First-principles data

Compound & System & Method & Remark & Result \\
\hline
amorphous Ga-Zn oxide (Ga:Zn = 2:1) & O atom (bonded to 3 Ga at 1.84 to 1.95 Å) (the lower in coupling of 2 such), defect-free, quenched sample 4 & LAK on r2SCAN geometries & such values missed their lab check; a learned potential made the glass & nuclear quadrupole coupling constant C_Q of ¹⁷O 5.22 MHz \\
Ga-Zn-O in the amorphous phase (Ga:Zn at. ratio 1:1) & O atom (bonded to 1 Ga and 3 Zn; 2.71 Å from the defect) at interstitial H (charge +1; as a hydroxyl; nearest metals Zn at 2.5 Å, Ga at 2.5 Å, Zn at 2.5 Å, Zn at 2.6 Å and Ga at 2.8 Å) & HSE06 on r2SCAN geometries & such values missed their lab check; a learned potential made the glass; includes a lasting rearrangement of the glass & nuclear quadrupole coupling constant C_Q of ¹⁷O -2.57 MHz \\
amorphous In-Ga-Zn oxide (In:Ga:Zn = 1:3:2) & O atom (bonded to 1 Ga and 2 Zn; 2.66 Å from the defect) at an O vacancy holding one H (charge +1; as H on metal; the missing O was bonded to 2 Ga and 2 Zn; nearest metals Zn at 1.7 Å, Ga at 1.9 Å, Ga at 2.3 Å, Zn at 2.4 Å and Ga at 3.4 Å) & HSE06 on r2SCAN geometries & such values missed their lab check; a learned potential made the glass & nuclear quadrupole coupling constant C_Q of ¹⁷O -3.56 MHz \\
In-Ga-O in the amorphous phase (In:Ga at. ratio 1:5) & O atom (bonded to 3 In and 1 Ga; 3.55 Å from the defect) at interstitial H (charge +1; as a hydroxyl; nearest metals Ga at 2.3 Å, Ga at 2.5 Å, Ga at 2.7 Å, In at 2.9 Å and In at 3.1 Å) & HSE06 on r2SCAN geometries & such values missed their lab check; a learned potential made the glass & nuclear quadrupole coupling constant C_Q of ¹⁷O 2.60 MHz \\
a-InGaZnO (In:Ga:Zn = 1:1:2) & O atom (bonded to 2 Ga and 2 Zn; 3.46 Å from the defect) at interstitial H (charge +1; as a hydroxyl; nearest metals Ga at 2.5 Å, Zn at 2.6 Å, Ga at 2.7 Å, In at 2.7 Å and In at 2.8 Å) & r²SCAN & such values missed their lab check; a learned potential made the glass; includes a lasting rearrangement of the glass & nuclear quadrupole coupling constant C_Q of ¹⁷O 2.42 MHz; electric field gradient asymmetry parameter 0.79 \\
amorphous In-Zn oxide (In:Zn = 1:3) & O atom (bonded to 4 Zn; 3.78 Å from the defect) at an O vacancy with one H 4.1 Å away (charge -1; as H on metal; the missing O was bonded to 1 In and 3 Zn; the metals nearest to the vacant site are In at 1.4 Å, Zn at 1.8 Å, Zn at 2.1 Å, Zn at 2.7 Å and Zn at 3.3 Å) & HSE06 on r2SCAN geometries & such values missed their lab check; a learned potential made the glass; it may ionize in a larger cell; metals trap two of the electrons, and in HSE06 such forms are almost never as stable as charge +1 & nuclear quadrupole coupling constant C_Q of ¹⁷O 3.42 MHz \\
In-Zn-O in the amorphous phase (In:Zn at. ratio 5:1) & O atom (bonded to 3 In; 3.71 Å from the defect) at an O vacancy holding one H (charge -1; as H on metal; the missing O was bonded to 3 In; nearest metals In at 1.7 Å, In at 1.9 Å, In at 2.3 Å, Zn at 3.0 Å and In at 3.8 Å) & r²SCAN & such values missed their lab check; a learned potential made the glass; it may ionize in a larger cell; metals trap two of the electrons, and in HSE06 such forms are almost never as stable as charge +1 & nuclear quadrupole coupling constant C_Q of ¹⁷O 5.10 MHz; electric field gradient asymmetry parameter 0.46 \\
a-InGaZnO (In:Ga:Zn = 1:3:6) & O atom (bonded to 1 In, 2 Ga and 1 Zn at 1.90 to 2.18 Å), no defects, quench #5 & LAK on r2SCAN geometries & such values missed their lab check; a learned potential made the glass & nuclear quadrupole coupling constant C_Q of ¹⁷O -1.88 MHz \\